First-principles data

AuAlSe2 (C2/c) was studied in hybrid DFT (HSE06), where its calculated energy gap equals 1.56 eV. MgTl2SiSe4 (No. 121) ((001)-plane biaxial strain: +1%) was studied in hybrid DFT (HSE06), where its volume equals 27.7 Å³/atom. PbLa2SnO6 (lead lanthanum tin oxide) (No. 146) was studied in DFT (r2SCAN), where its static k value equals 22.4. Within hybrid DFT (HSE06), GdNbO4 (gadolinium niobium oxide) (No. 141) is found to have a maximum site-projected spin moment of 6.945 Bohr magnetons. Within DFT (LDA), In4NP2As (R3m) is found to have a N(E) within ~0.2 eV of EF of 0.085 states/eV per atom. Cd3SnSeTe3 (P4/mmm) was studied in DFT (r2SCAN) (remark: without LO-TO splitting), where its highest-frequency Γ mode without LO–TO splitting equals 150 1/cm. Hf2TiRh3Ni2B (Amm2) was studied in LDA (VWN), where its N(E) within ~0.4 eV of EF equals 0.487 states/eV per atom. Within PET-OMat-S+D3(BJ) (machine-learned potential), CH3Cl (No. 36) (remark: without LO-TO splitting) is found to have a highest-frequency Γ mode without LO–TO splitting of 3099 1/cm. Within DFT (r2SCAN), CuSi2P3 (No. 44) is found to have a volume of 17.8 Å³/atom. Within DFT (PBEsol), Ti2GaN (titanium gallium nitride) (No. 160) is found to have an elastic constant C13 of 99.73 GPa, an elastic constant C33 of 310.7 GPa, an elastic constant C44 of 119.9 GPa, a Drude ħω_p (rms average over x, y and z) of 3.612 eV, an ωp (basal plane) of 3.988 eV and a ħω_p,c of 2.710 eV. Within SevenNet-0 (machine-learned potential), Mg3HgS2Se2 (No. 160) is found to have an elastic constant C44 of 13.03 GPa, a VRH Poisson's ratio of 0.357, a longitudinal sound velocity vl (polycrystalline) of 4.152 km s⁻¹, a transverse wave speed cT in a polycrystalline solid of 1.959 km s⁻¹ and a Debye temperature ΘD from the average sound velocity of 221.5 K. Within DFT (PBEsol), CuSnAs2 (copper tin arsenide) (No. 122) is found to have an elastic constant C33 of 85.49 GPa, an elastic constant C44 of 19.73 GPa, a highest phonon frequency at q = 0 for the cell used in the calculation of 247.2 1/cm and a VRH Poisson's ratio of 0.410.